Computed values

binary-encounter-Bethe (BEB) theory on G0W0 levels//ωB97X-D3(BJ) run on gaseous InMe(iPr), name: isopropyl(methyl)indium (remark: not checked against measurements) finished: electron ionization (EI) cross-section peak energy = 70 eV